Calculated properties

Calculations on the reaction O-H* + Hf(NO3)4 → O-Hf(NO3)3* + HNO3 at a full inhibitor layer of acetylacetone (enol) (bound by Hacac + OH* → C5H7O2* + H2O; 3.3 per nm²) on amorphous HfO2 with 6.7 OH per nm² (1.19 nm² cell) with r2SCAN+rVV10 (remark: one patch of a glass that a learned potential made; the inhibitors move aside, over an unknown barrier) yield a QTAIM charge of the reacting H atom at the transition state of 0.64 e and a QTAIM charge of the reacting Hf atom at the transition state of 2.72 e.
Calculations on the reaction Co(CO)3(NO) → O* + C3CoNO3* at a full inhibitor layer of butanethiol (bound by BuSH → C4H9S* + ½ H2; 5.6 per nm²) on clean TiN(100) (1.78 nm² cell) with r2SCAN+rVV10 (remark: not checked against measurements; the inhibitors move aside, over an unknown barrier; the reference layer relaxed to a lower form) yield a reaction energy with the products still adsorbed, referenced to the separated reactants of 0.37 eV.
With transition-state theory on rev-vdW-DF2//r2SCAN+rVV10, we obtain for the reaction Hf(MeCp)2Me2 → Hf(MeCp)Me2* + MeCp* (Hf(MeCp)2Me2 = dimethylbis(methylcyclopentadienyl)hafnium) at a full inhibitor layer of butanethiol (bound by BuSH → C4H9S* + ½ H2; 6.1 per nm²) on clean W(110) (1.48 nm² cell, gas at 10 Pa) (remark: not checked against measurements; a structure isn't fully relaxed; a surface atom is drawn up, over an unknown barrier; from a constrained structure, not a true saddle; its electronic state is in doubt; the final products' energy is unknown; the inhibitors move aside, over an unknown barrier; the top may be a constrained point on the way into the layer; with estimated vibrations) a log10 of the net rate per site in s⁻¹ at 150 °C, ignoring competing reactions of -111.6, a log10 of the net rate per site in s⁻¹ at 250 °C, ignoring competing reactions of -90.9 and a log10 of the net rate per site in s⁻¹ at 350 °C, ignoring competing reactions of -76.8.
Calculations on H2 adsorbed on methylated amorphous SiO2 (a model of SiOCH), with 2.8 Si-CH3 and 1.4 OH per nm², carrying the product of O-H* + Ru(EtCp)(NC4H4) → O-Ru(EtCp)* + pyrrole (1.45 nm² cell) with transition-state theory on r2SCAN+rVV10 (remark: not checked against measurements; one patch of a glass that a learned potential made; the reference surface relaxed to a lower form; the slab may have a lower form) yield an Arrhenius activation energy for molecular desorption (250 °C) of 0.50 eV, a log₁₀ of the Arrhenius prefactor for desorption of the intact molecule, in s⁻¹, at 250 °C of 15.3, a common logarithm of k_des in s⁻¹ for the molecularly adsorbed species leaving intact at 150 °C of 9.4, a common logarithm of k_des in s⁻¹ for the molecularly adsorbed species leaving intact at 250 °C of 10.5, a common logarithm of k_des in s⁻¹ for the molecularly adsorbed species leaving intact at 350 °C of 11.3 and a common logarithm of k_des in s⁻¹ for the molecularly adsorbed species leaving intact at 450 °C of 11.8.
With transition-state theory on r2SCAN+rVV10, we obtain for the reaction MoCl5 → MoCl4* + Cl* at a full inhibitor layer of aniline (bound by aniline → C6H6N* + ½ H2; 4.0 per nm²) on Ru(0001), with a quarter layer of O in hcp hollows (2×2) (1.76 nm² cell, gas at 10 Pa) (remark: not checked against measurements; each molecule is taken to wait as the bound ion; from a constrained structure, not a true saddle; the adsorbed precursor is ionized, so this holds only at about one per cell; the top may be a constrained point on the way into the layer; with estimated vibrations) an Arrhenius activation energy at 400 °C, relative to the adsorbed state of 0.68 eV, a base-10 logarithm of the Arrhenius A factor for reaction from the adsorbed precursor state in s⁻¹ at 400 °C of 12.0, a base-10 logarithm of the unimolecular rate constant from the adsorbed state in s⁻¹ at 400 °C of 6.9 and a log10 of the forward turnover frequency in s⁻¹ at 400 °C, neglecting the reverse reaction of 4.1.